When a vanadium dopant on a zirconium site in rhombohedral Zr3TiSe8 in #166 (1/6 substitution) is calculated with optPBE-vdW (remark: doubtful: the moment doesn't fit the electron count, so bands are partly filled on this k-mesh), the total magnetization of the cell is 1.201 μB and the largest on-site spin moment is 1.292 μB.
When a neutral P vacancy (site 3 of 3) in In5N2P3 in Cm (30-atom cell, from the pure elements) is calculated with r2SCAN meta-GGA, the formation enthalpy is 2.16 eV.